Formula & System & Functional & Remark & Result \\
\hline
α-cristobalite SiO₂ (101) with silanol number α_OH = 4.9 nm⁻² (single silanols) & C atom (in C10H10O3Sc; bonded to H, 2 C and Sc; C-C 1.41 to 1.42 Å, C-Sc 2.45 Å; one of 5 alike) of the adsorbed product of the step O-Sc(C5H5)2* + O3 → O-Sc(C5H5)(C5H5O3)* (earlier: ScCp3 binds at O-H and loses Cp as CpH), surface coverage 0.61 nm⁻² & r2SCAN on r2SCAN+rVV10 geometries & the product may have lower forms & Q_Bader of C (ground state) -0.18 e; Bader charge on C in the core-hole state, including the charge of the hole -1.29 e; Bader electron gain ΔN of the adsorbate in response to core ionization (overestimates the transferred charge) 0.10; max–min spread in initial-state C 1s chemical shifts among like atoms 0.10 eV \\
amorphous Ga-Zn mixed oxide with a molar Ga-to-Zn ratio of 5:1 & Ga atom (bonded to 4 O; 3.28 Å from the defect) at an O vacancy (charge +2; the missing O was bonded to 2 Ga and 1 Zn; nearest metals Ga at 2.1 Å, Ga at 2.5 Å, Zn at 2.6 Å, Ga at 2.9 Å and Ga at 3.3 Å) & HSE06 on r2SCAN geometries & such values missed their lab check; a learned potential made the glass; includes a lasting rearrangement of the glass & ⁷¹Ga quadrupole coupling constant (C_Q) 18.9 MHz \\